Simulation summary

When an In atom (bonded to 6 O at 2.08 to 2.40 Å) in amorphous InGaZnO4 (defect-free, quenched sample 6) is calculated with r2SCAN (remark: such values missed their lab check, which had only other elements; a learned potential made the glass; the sign means little, as η is near 1), the ¹¹⁵In C_Q is 168 MHz and the asymmetry parameter η of the electric field gradient tensor is 0.90.
We ran LAK on r2SCAN geometries on an In atom (bonded to 4 O; 3.37 Å from the defect) at an O vacancy (charge 0; the missing O was bonded to 2 In and 2 Zn; nearest metals In at 1.7 Å, In at 2.2 Å, Zn at 2.2 Å, Zn at 2.6 Å and In at 3.4 Å) in amorphous In-Ga-Zn oxide (In:Ga:Zn = 4:2:3) (remark: such values missed their lab check, which had only other elements; a learned potential made the glass) and found that its ¹¹⁵In C_Q is -322 MHz.
We ran LAK on r2SCAN geometries on an In atom (bonded to 6 O; 2.16 Å from the defect) at an O vacancy holding one H (charge +1; as H on metal; the missing O was bonded to 4 In; nearest metals In at 2.2 Å, In at 2.3 Å, In at 2.5 Å, In at 2.7 Å and Zn at 2.9 Å) in amorphous In-Zn oxide (In:Zn = 5:1) (remark: such values missed their lab check, which had only other elements; a learned potential made the glass) and found that its ¹¹⁵In C_Q is -308 MHz.
When an In atom (bonded to 5 O; 3.96 Å from the defect) at an O vacancy (charge +2; the missing O was bonded to 4 In; nearest metals In at 2.1 Å, In at 2.4 Å, In at 2.6 Å, In at 2.6 Å and Zn at 3.4 Å) in amorphous In-Ga-Zn-O (In:Ga:Zn = 10:1:1) is calculated with LAK on r2SCAN geometries (remark: such values missed their lab check, which had only other elements; a learned potential made the glass), the ¹¹⁵In C_Q is 386 MHz.